DFT results

GGA-PBEsol run on 4H-carborundum, Sn hopping between interstitial positions, path: the lowest for long-range travel within one plane, charge +2 (remark: a rival form or path lies close; not checked against measurements) finished: migration volume (positive if pressure raises the barrier) = 2.4 Å³, slope of the migration barrier with tensile biaxial strain in the (001) plane = -168 meV/%, slope of the migration barrier with tensile strain under uniaxial stress along [100] (minimum over orientations) = -128 meV/%, slope of the migration barrier with tensile strain under uniaxial stress along [100] (maximum over orientations) = 59 meV/%